r2SCAN+rVV10 gives initially clean NbN(100) with 1.3 nm⁻² of N replaced, each by 3 Cl (in-plane supercell area: 0.78 nm2) (remark: from a provisional projection) a mean Cl-Nb ICOHP (added Cl bonded to 1 Nb) of -4.57 eV and a mean Cl-Nb bond order ICOBI (added Cl bonded to 1 Nb) of 0.76.